DFT results

| crystal | case | method | remark | result |
|---|---|---|---|---|
| fluorinated monoclinic HfO2(-111) surface (18.3 F/nm²) | surface Hf atom (bonded to 3 O and 4 F, and to F of the adsorbate; 2.2 Å below the adsorbate-free surface's top heavy atom) beside reacted F2 (split into 2 × F (on Hf)), coverage 0.76 per nm² | r2SCAN ΔSCF on r2SCAN+rVV10 geometries | its lab check passed, but had no case like this; the surface is metastable, as it has a lower form; its calibration, in a metal, may not carry over; other products may be lower; less sure for a transition metal in a compound | Hf 4f7/2 XPS peak position on a binding-energy scale zeroed at the adsorbate-free surface's vacuum level and calibrated with one measured line 25.03 eV |
| Mo(110), with half a layer of O in threefold hollows (2×1) | surface Mo atom (bonded to O and 10 Mo, and to C of the adsorbate; 1.1 Å below the adsorbate-free surface's top heavy atom; one of 2 alike) beside reacted AlMe3 (split into C2H6Al (on O) and CH3 (on Mo)), coverage 0.89 per nm² | RPBE ΔSCF on r2SCAN+rVV10 geometries | its lab check passed, but had no case like this; other products may be lower | binding energy E_b of the molybdenum 3d5/2 level with respect to the Fermi energy after calibration to one experimental line 228.12 eV; Mo 3d5/2 binding energy shift relative to the substrate peak 0.22 eV |
| MgO | substitutional Al on the Mg site (AlMg), charge +1 | r²SCAN | - | diagonal element of the isotropic on-site force-constant matrix of Al 17.5 eV/Å² |
| P/N co-substituted TiO2 (α-PbO2 type, 8 f.u., 1 P replacing Ti and 1 N replacing O) | lowest arrangement found, stress-free, space group P1 | HSE06 on r2SCAN+rVV10 geometries | not checked against measurements; the α-PbO2-type cell's phonons weren't tested | computed bandgap energy 3.45 eV |